## CuAu-type InGaAs2, Au substituting for Ga (AuGa), In and Ga in alternate (001) planes (the real alloy is mostly random), charge 0, atom: As with 1 Ga at 2.43 Å, 1 Au at 2.52 Å and 2 In at 2.64 Å, 2.5 Å from the defect
r2SCAN ΔSCF results
remark: such values missed their lab check; one k-point can split like atoms by about 0.3 eV
As 3d BE shift due to initial-state effects, relative to the perfect lattice: 0.18 eV

## zinc-blende boron monoarsenide, As-As pair (AsB–AsB), charge 0, atom: As with 2 B at 1.97 Å and 4 As at 2.39 to 2.79 Å, bonded to the defect's own As
r2SCAN ΔSCF results
remark: such values missed their lab check; one k-point can split like atoms by about 0.3 eV
As 3d BE shift due to initial-state effects, relative to the perfect lattice: -0.84 eV